According to AM05, Se-site N in PbSe2 (I4/mcm) (1 in every 16 substituted) has a calculated electronic gap between occupied and empty levels of 0.000 eV.

At the hybrid DFT (HSE06) level, a (101) film of Bi2Ti (approximately 9 Å thick, with As on the outermost Bi sites) shows a work function φ of 4.1 eV.